Simulation summary

When Sn6TeSe (Pmm2) (+1.6% biaxial strain in the (010) plane) is calculated with r2SCAN, the calculated energy gap is 0.00 eV.

When AlGa3PAs3 (No. 156) is calculated with BEEF-vdW, the calculated energy gap is 0.65 eV.

We ran HSE06 on AlGaPSb (Pm) and found that its calculated energy gap is 0.66 eV.

When LiSb3O4Br2 (No. 38) (on the lattice of LiSb3O4Cl2) is calculated with PBEsol, the calculated energy gap is 1.54 eV.

When Mo2SSeTe2 (P3m1) is calculated with r2SCAN0, the calculated energy gap is 1.42 eV.

When CrSi (No. 14) (-3% uniaxial strain along [100]) is calculated with r2SCAN, the calculated energy gap is 0.00 eV. Experiment gives unstrained CrSi (P213) a band gap of 0 eV (metallic, no gap).

We ran AM05 on Lu2S3 (No. 70) and found that its calculated energy gap is 1.56 eV. Measurements on Lu2S3 (corundum, R-3c) find a band gap of 3.18 eV.

We ran optB88-vdW on Ti3S4Te2 (P-3m1) and found that its calculated energy gap is 0.00 eV.

When Na4Si3Ge (No. 25) is calculated with HSE06, the calculated energy gap is 0.00 eV.

We ran HSE06 on Sb2Al2NAs3 (No. 115) and found that its calculated energy gap is 0.00 eV.

When S (No. 58) (at 6 GPa) is calculated with HSE06+D3(BJ), the calculated energy gap is 2.33 eV. In the lab, S (Fddd) at ambient pressure shows a band gap of 2.65 eV (298 K).

When Cs2CuAuC4 (P4/mmm) is calculated with HSE06, the calculated energy gap is 2.76 eV.